Simulation summary

At the r2SCAN+rVV10 level, ClSeTl$_3$ (C2/m, no. 12) shows a minimum optical phonon frequency ω$_{min}$ at the Γ point (imaginary modes negative) of 17.69 1/cm. According to optB88-vdW, K2Mg3PbP4 (C222) (remark: doubtful: it includes the strain energy of another functional's geometry) has an enthalpy of formation of -0.50 eV atom⁻¹. At the r²SCAN level, ClF$_2$Li$_3$ (P-3m1, no. 164) shows a calculated minimum direct band gap of 5.549 eV. According to MS0, ClFRb (I4/mmm, no. 139) has an average volume per atom of 25.2 A^3/atom.